DFT-r2SCAN run on ordered FeAs0.5P0.5 (P21/m) finished: theoretical band-gap energy = 0.0 eV
DFT-HSE06 run on Li2PdH6 (Fm-3m) finished: theoretical band-gap energy = 3.0 eV
DFT-PBE run on MgAgAs (F-43m) finished: theoretical band-gap energy = 0.0 eV
DFT-HSE06 run on Rb2Zn2O3 (P21/c) finished: theoretical band-gap energy = 3.1 eV